Computed values

SCAN gives AlVCl$_{6}$ (R$\bar{3}$) (remark: doubtful: it includes the strain energy of another functional's geometry) an alloy formation enthalpy from the R$\bar{3}$c parent compounds VCl$_{3}$ and AlCl$_{3}$ of 0.267 meV/atom.